compound; symmetry; system; method; remark; result; measured
Ni7Ge; Fm-3m, no. 225; +3.6% biaxial strain in the (001) plane; hybrid DFT (HSE06); doubtful; average volume per atom 11.5 Å³/atom; -
AlAu2Ca; P63/mmc, no. 194; -; PET-OMat-S (machine-learned potential); -; average volume per atom 21.2 Å³/atom; -
PdMoTiHf; P4mm, no. 99; -; PET-OMat-S (machine-learned potential); -; "VRH shear modulus G 49.63 GPa; Hill-averaged Young's modulus 134.4 GPa; elastic stiffness coefficient c11 224.9 GPa; elastic stiffness coefficient c12 136.1 GPa; elastic stiffness coefficient c13 104.8 GPa; elastic stiffness coefficient c33 240.9 GPa"; -
Hg3Se2Te; Imm2, no. 44; on the lattice of Cd3Se2Te; HSE03; -; calculated E_gap 0.00 eV; -
sphalerite ZnSe; -; +2.25% uniaxial strain along [110], other dimensions held; LDA+U; -; "lowest optical phonon frequency at Γ (imaginary shown as negative) 209.4 cm⁻¹; average high-frequency dielectric constant 7.025; n_∞ (orientational average) 2.651"; "unstrained ZnSe (F-43m): refractive index 2.4 (infrared); unstrained ZnSe (zincblende, F-43m): electronic permittivity 6.1"
BiAuO2; C2/m, no. 12; -; r²SCAN+D4; -; average volume per atom 17.9 Å³/atom; -
AlCu2Ba; R-3m, no. 166; +2.25% uniaxial strain along [0001]; DFT-LDA; -; lowest optical phonon frequency at Γ (imaginary shown as negative) 58.21 cm⁻¹; -
Nb4C2SeSTe2; Cm, no. 8; -; DFT-LDA; -; density of states N(E) averaged over approximately E_F ± 0.4 eV 0.282 states/eV per atom; -
ZrMgNa2Se4; P2/m, no. 10; -; WC; -; calculated E_gap 0.66 eV; -
Sc2ZnGeO6; R3; -; HISS+SOC; -; lowest optical phonon frequency at Γ (imaginary shown as negative) 96.98 cm⁻¹; -
BiCaBaF; P4/nmm, no. 129; -; PBEsol0; -; calculated E_gap 2.29 eV; -
PtLa; P63/mmc, no. 194; -; DFT (PBEsol); -; average volume per atom 25.7 Å³/atom; -
Mg7SrO8; P3m1, no. 156; -; DFT (r2SCAN); -; "lowest optical phonon frequency at Γ (imaginary shown as negative) 107.7 cm⁻¹; average high-frequency dielectric constant 2.941; n_∞ (orientational average) 1.715; optical anisotropy Δn (n_e − n_o) 0.003"; -
GaBAs2; P-4m2, no. 115; at 3 GPa; DFT (PBEsol); without LO-TO splitting; highest phonon wavenumber at q = 0 (without LO–TO splitting) 624 cm⁻¹; -
SrCaSSe; R3m; -; hybrid DFT (HSE06); -; average volume per atom 26.9 Å³/atom; -
Al2Ag4La; I4/mmm, no. 139; -; rMS-RPBEl; -; average volume per atom 19.3 Å³/atom; -
Fe2CeSi2; I4/mmm, no. 139; -; hybrid DFT (HSE06); -; calculated E_gap 0.00 eV; -
ZrCo2As2; I4/mmm; on the lattice of ZrCo2P2; DFT (PBEsol); without LO-TO splitting; highest phonon wavenumber at q = 0 (without LO–TO splitting) 411 cm⁻¹; -
Lu2O2S; P-3m1, no. 164; -; DFT (r2SCAN); -; static relative permittivity 13.4; -
RhAl; Cmmm, no. 65; -; DFT (r2SCAN); -; calculated E_gap 0.00 eV; -
AgPt2Ti; I4/mmm, no. 139; -; hybrid DFT (HSE06); -; bulk modulus B 212 GPa; -
Al2B3As3Sb2; Imm2; at 16 GPa; PET-MAD-S 1.6 (machine-learned potential); without LO-TO splitting; highest phonon wavenumber at q = 0 (without LO–TO splitting) 707 cm⁻¹; -
Ru5Mo3; P-6m2, no. 187; -; hybrid DFT (HSE06); doubtful: it includes the strain energy of another functional's geometry; enthalpy of formation 0.10 eV/atom; -
PtSrTeO6; P312, no. 149; -1.5% biaxial strain in the (0001) plane; vdW-DF3-opt1; -; calculated E_gap 2.13 eV; -
Bi2LaLi3; P-3m1, no. 164; -; optB88-vdW; without LO-TO splitting; highest phonon wavenumber at q = 0 (without LO–TO splitting) 371 cm⁻¹; -
AlBN2; Pmn21; -; hybrid DFT (HSE06); -; calculated minimum direct band gap 5.988 eV; -
ZnNb4GeC2; P-6m2, no. 187; -; PET-OMat-S (machine-learned potential); -; "elastic stiffness coefficient c44 101.4 GPa; Poisson's ratio (Hill) 0.266; longitudinal wave speed c_L in a polycrystal 6.133 km s⁻¹; v_t (polycrystal) 3.465 km s⁻¹; elastic Debye temperature θ_D 468.2 K"; -
Sb3ScSe2S2Te2; Cm, no. 8; -; M05-2X; -; calculated E_gap 3.00 eV; -
AlB3N4; P-43m, no. 215; -3% uniaxial strain along [111]; GLLB-SC; -; calculated minimum direct band gap 5.568 eV; -
TaTl3Se4; I-43m, no. 217; -; DFT (PBEsol); -; calculated minimum direct band gap 2.008 eV; -
AlV5; Cmmm, no. 65; -; DFT (r2SCAN); -; average volume per atom 13.6 Å³/atom; -
IrCuS2; P21/m, no. 11; -; DFT (PBEsol); doubtful; hole effective mass (harmonic mean over directions) 0.782 m_0; -